Simulation summary

wurtzite ZnO [P6_3mc], vacancy–In defect pair (V_Zn–In_Zn), charge 0, spin 1/2, about C1 symmetry, nucleus: Zn with 4 O at 1.92 to 2.01 Å, 2.01 Å from the atom with the most spin
functional: HSE
remark: the isotropic part lacks core polarization
⁶⁷Zn Fermi contact parameter a: -17.3 MHz
Zn-67 anisotropic HFCC A_dip (A∥ = A_iso + 2A_dip): 2.14 MHz

monoclinic InGaZnO4 [P2/m], Si–N defect pair (Si_Ga–N_O), Ga and Zn ordered in rows, charge +1, spin 1/2, on the O site with 2 Ga and 2 Zn at a mean 2.03 Å, about C1 symmetry, nucleus: Zn with 4 O at 1.94 to 1.98 Å, 2.59 Å from the atom with the most spin
functional: DD-PBE0 on HSE06 geometries
remark: the isotropic part lacks core polarization
⁶⁷Zn Fermi contact parameter a: -14.1 MHz
Zn-67 anisotropic HFCC A_dip (A∥ = A_iso + 2A_dip): 1.54 MHz